| Formula | Symmetry | System | Functional | Remark | Formation energy [eV] |
|---|---|---|---|---|---|
| BaFeTeO6 | P312, No. 149 | point defect Te_i^{×}, 27-atom cell, from the pure elements | r²SCAN | doubtful: the reference from which the result counts may be unsound | 2.48 |
| ScHf3Zn8 | P3m1 | neutral Sc-on-Hf antisite (next to 3 Hf, 1 Sc and 12 Zn), 36-atom cell, from the pure elements | r²SCAN | - | -0.38 |
| Ca2CoNiN2 | Pmmm | neutral He interstitial, 24-atom cell, from the pure elements | MACE-MPA-0 (machine-learned potential) | - | 0.65 |
| Hf5VC2N4 | P3m1, No. 156 | point defect Va_C^{×} (next to 3 Hf and 3 V), 48-atom cell, from the pure elements | SevenNet-0 (machine-learned potential) | - | 1.07 |